Calculated properties

In<sub>2</sub>TeS [Fmmm] | MACE-MPA-0 (machine-learned potential) | volume: 31.2 Å³ per atom
V2SSe3 [P-3m1] | hybrid DFT (HSE06) | largest spin moment on one atom: 1.128 μB